Simulation summary

beta-gallium sesquioxide, As_O, on the O site with 4 Ga neighbours at a mean 2.01 Å, net spin 1 μB at charge +4 and 0 μB at charge +3 by HSE06 hybrid DFT (remark: it has rearranged away from the named sites; one charge is never the lowest (negative U); an unsure charge correction) => ε(+4/+3) − E_v 1.82 eV, E_c − ε(+4/+3) 2.39 eV
interstitial Co solute atom in organically modified silicate glass (SiCOH) with two methyl groups to every three Si, mean over cells' lowest sites by PBEsol on r²SCAN geometries (remark: not checked against measurements; the glass is a bond-switching model) => ε(+2/+1) − E_v 1.03 eV, ε(+1/0) − E_v 3.52 eV, acceptor ionization energy (0/-1) 4.39 eV
ordered Hf₀.₅Zr₀.₅O₂ (space group Pc), Ga_Hf, net spin 0 μB at charge -1 and 1 μB at charge -2 by HISS (remark: one charge is never the lowest (negative U); the host itself traps this carrier about as well; this method missed its lab check) => ε(-1/-2) − E_v 6.20 eV, E_c − ε(-1/-2) 0.30 eV
tetragonal lead(II) titanate, Znᵢ by r²SCAN with HSE06 band edges + a polaron self-interaction correction (remark: a lower state may be missing; the host's gap is unsure) => ε(+2/+1) − E_v 2.86 eV, E_c − ε(+2/+1) 0.20 eV
Bi on In's site in free-standing monolayer InSe by r²SCAN+rVV10 (remark: such values missed their lab check) => acceptor ionization energy (0/-1) 2.27 eV, E_c − ε(0/-1) -0.20 eV, vacuum-aligned ε(0/-1) -4.00 eV
C (space group Fd-3m), Be on C's site, in its lowest form at each charge by HSE06 hybrid DFT (remark: the spin is unsure) => acceptor ionization energy (0/-1) 1.06 eV, pressure dependence of the (0/-1) level above E_V, d(E_T − E_V)/dP -1 meV/GPa, shift per unit pressure of the (0/-1) trap depth measured from the conduction band edge, E_C − E_T 6 meV/GPa
ferroelectric lithium metaniobate, P_O by r²SCAN with HSE06 band edges (remark: the host's gap is unsure; this method missed its lab check) => ε(+3/-1) − E_v 3.98 eV, E_c − ε(+3/-1) 1.05 eV
FeSi-type ruthenium monosilicide (space group P2₁3), Znᵢ by HSE06 hybrid DFT (remark: an unsure finite-size correction; a lower state may be missing; spin-orbit coupling matters here, and is left out; a less sure level; a charge may not be stable; this method missed its lab check) => ε(+2/+1) − E_v 0.38 eV, E_c − ε(+2/+1) 0.38 eV, ε(+1/0) − E_v 0.45 eV, donor ionization energy (+1/0) 0.30 eV
ordered Sc₀.₁₂₅Al₀.₈₇₅N (space group Cm), Y_Sc, an ordered alloy by HSE06 hybrid DFT (remark: the host's gap may be too narrow) => ε(+1/0) − E_v 0.50 eV, donor ionization energy (+1/0) 4.88 eV
vacancy–substitutional complex V_S–Hf_Mo in a freestanding 2H-MoS₂ sheet by dielectric-dependent range-separated hybrid r²SCAN (remark: such values missed their lab check) => ε(-1/-2) − E_v 2.18 eV, E_c − ε(-1/-2) 0.57 eV, vacuum-aligned ε(-1/-2) -4.48 eV
α-quartz GeO2 (space group P3121), F on O's site by HSE06 hybrid DFT (remark: the host's gap may be too narrow; this method missed its lab check) => ε(+1/-1) − E_v 4.33 eV, E_c − ε(+1/-1) 1.52 eV
Al7BN8 (space group Cm), interstitial O, an ordered alloy by HSE06 hybrid DFT (remark: a lower state may be missing; the host's gap may be too narrow; the guest may have taken a host atom's site; this method missed its lab check) => ε(+2/+1) − E_v 0.97 eV, E_c − ε(+2/+1) 4.08 eV, ε(+1/0) − E_v 1.77 eV, donor ionization energy (+1/0) 3.28 eV, ε(0/-2) − E_v 3.01 eV, E_c − ε(0/-2) 2.05 eV
monoclinic HfO2 (space group P21/c, No. 14), Tc at the Hf position, total spin moment of 3 μB in the 0 charge state and 2 μB in the -1 charge state by HSE06 hybrid DFT => acceptor ionization energy (0/-1) 3.90 eV, E_c − ε(0/-1) 1.81 eV
MgO (space group Fm-3m), Nb on Mg's site, in its lowest form at each charge by r2SCAN meta-GGA (remark: not checked against measurements) => ε(+3/+2) − E_v 2.00 eV, pressure dependence of the (+3/+2) level above E_V, d(E_T − E_V)/dP -23 meV/GPa, shift per unit pressure of the (+3/+2) trap depth measured from the conduction band edge, E_C − E_T 84 meV/GPa
an extra Ni atom in amorphous Al2O3, mean over cells' lowest sites by HSE06 on r²SCAN geometries (remark: not checked against measurements; a learned potential made the glass; charge or spin leaves the guest in some cells) => ε(+3/+2) − E_v 0.11 eV
cubic strontium titanium trioxide, S_O by DD-RSH-CAM => ε(+4/0) − E_v 2.12 eV, E_c − ε(+4/0) 2.15 eV
vacant Ge site in a free-standing single puckered layer of GeSe by rev-vdW-DF2 (remark: a carrier spreads over the cell; one charge is never the lowest in HSE06 (negative U); an unsure charge correction; such values missed their lab check) => ε(-1/-2) − E_v 0.93 eV, E_c − ε(-1/-2) 0.26 eV, vacuum-aligned ε(-1/-2) -3.78 eV
4H-carborundum, Bᵢ, net spin 0 μB at charge +3 and 1 μB at charge +2, in a metastable form at charge +3 by DD-r²SCAN => ε(+3/+2) − E_v 0.84 eV, E_c − ε(+3/+2) 2.66 eV
hexagonal gallium mononitride, Na_Ga, in its lowest form at each charge by r2SCAN meta-GGA (remark: not checked against measurements) => acceptor ionization energy (0/-1) 0.53 eV, pressure dependence of the (0/-1) level above E_V, d(E_T − E_V)/dP -1 meV/GPa, shift per unit pressure of the (0/-1) trap depth measured from the conduction band edge, E_C − E_T 37 meV/GPa
substitutional Sn on the Mo site in freestanding 2H-MoTe₂ monolayer by HSE06 hybrid DFT (remark: the defect holds the carrier little better than the perfect sheet does; a charge is only barely stable; such values missed their lab check) => ε(-1/-2) − E_v 1.54 eV, E_c − ε(-1/-2) 0.03 eV, vacuum-aligned ε(-1/-2) -3.67 eV
low quartz (silicon(IV) oxide), nearest-neighbor Hᵢ–Ga_Si pair, net spin 1 μB at charge +1 and 0 μB at charge 0 by r2SCAN meta-GGA (remark: one charge would lose its carrier to a band; depends on the cell's size; this method missed its lab check) => ε(+1/0) − E_v -0.16 eV, donor ionization energy (+1/0) 6.77 eV
rutile (titanium(IV) oxide), Gd_Ti by r²SCAN with HSE06 band edges (remark: the host's gap is unsure; the carriers probably lie mostly on the host's atoms; this method missed its lab check; 4f levels left out) => ε(+1/-1) − E_v 0.53 eV, E_c − ε(+1/-1) 2.85 eV
tetragonal perovskite barium metatitanate, Asᵢ by G0W0 from r²SCAN + r²SCAN relaxation energies (remark: the perfect host is probably unstable at 0 K; a lower state may be missing; an unsure finite-size correction; a charge may not be stable; the host's gap is unsure; not converged with the cell's size; not checked against measurements) => ε(+5/+4) − E_v 1.00 eV
Sn-site Zn in free-standing 1T-SnS₂ single layer by rev-vdW-DF2 (remark: the same atoms are lower as another defect; one charge is never the lowest in HSE06 (negative U); its spin or shape changed in this method; such values missed their lab check) => ε(+1/0) − E_v -0.17 eV, donor ionization energy (+1/0) 1.65 eV, vacuum-aligned ε(+1/0) -7.12 eV
isolated Ni adatom on an unsupported 1T-HfSe₂ monolayer by dielectric-dependent range-separated hybrid r²SCAN (remark: the same atoms are lower as another defect; such values missed their lab check) => ε(+1/0) − E_v 0.71 eV, donor ionization energy (+1/0) 1.34 eV, vacuum-aligned ε(+1/0) -5.78 eV
β-Si3N4 (space group P63/m), Ir on Si's site, in its lowest form at each charge by r2SCAN meta-GGA (remark: not checked against measurements) => ε(+1/0) − E_v 1.16 eV, pressure dependence of the (+1/0) level above E_V, d(E_T − E_V)/dP 3 meV/GPa, shift per unit pressure of the (+1/0) trap depth measured from the conduction band edge, E_C − E_T 12 meV/GPa
InAl7N8 (space group Cm), Ni on In's site, an ordered alloy by DD-RSH-CAM (remark: less sure for a partly filled d or f shell; this method missed its lab check) => ε(+1/0) − E_v 0.32 eV, donor ionization energy (+1/0) 4.91 eV, acceptor ionization energy (0/-1) 2.37 eV, E_c − ε(0/-1) 2.86 eV
ordered PbZr₀.₅Ti₀.₅O₃ (space group R3m), Hf_Pb, on the 3a site with 9 O neighbours at a mean 2.77 Å by r²SCAN with HSE06 band edges + a polaron self-interaction correction (remark: a lower state may be missing; spin-orbit coupling matters here, and is left out; less sure for a partly filled d or f shell; the host's gap is unsure) => ε(+2/+1) − E_v 3.17 eV, E_c − ε(+2/+1) 0.71 eV
F adatom on free-standing monolayer SnS (puckered) by r²SCAN+rVV10 with spin–orbit coupling (remark: such values missed their lab check) => ε(+1/-1) − E_v 0.66 eV, E_c − ε(+1/-1) 1.12 eV, vacuum-aligned ε(+1/-1) -4.30 eV
paratellurite (tellurium(IV) oxide), Si_Te by G0W0 from r²SCAN + r²SCAN relaxation energies (remark: the host's gap may be too narrow; the carriers probably lie mostly on the host's atoms; not converged with the cell's size; not checked against measurements) => ε(0/-2) − E_v 3.39 eV
isolated Ru atom dissolved in sp²-bonded a-BN, mean over cells' lowest sites by r²SCAN+rVV10 on r²SCAN geometries (remark: not checked against measurements; the glass is a bond-switching model; inside a band) => ε(+2/+1) − E_v -0.04 eV
interstitial Cr inside the layer in free-standing monolayer 2H-MoSe2 by r²SCAN+rVV10 with spin–orbit coupling (remark: the same atoms are lower as another defect; such values missed their lab check) => ε(+2/+1) − E_v -0.33 eV, E_c − ε(+2/+1) 1.79 eV, vacuum-aligned ε(+2/+1) -5.81 eV, ε(+1/0) − E_v 0.54 eV, donor ionization energy (+1/0) 0.93 eV, vacuum-aligned ε(+1/0) -4.94 eV